Q: What does r²SCAN with a full core hole give for an O atom (neighbours Ga at 1.87 Å (which has 4 O), Zn at 1.96 Å (4 O), Zn at 2.14 Å (4 O), Ga at 2.24 Å (5 O)) in amorphous InGaZnO4 (defect-free, quenched sample 6, 1 eV broadening, energy scale calibrated to ZnO's measured peak) (remark: not checked against measurements; a learned potential made the glass)?
A: The peak cross-section of the O K-edge absorption (1st of 3 peaks) is 1.28 Mb, the peak cross-section of the O K-edge absorption (2nd of 3 peaks) is 0.83 Mb and the peak cross-section of the O K-edge absorption (3rd of 3 peaks) is 0.37 Mb.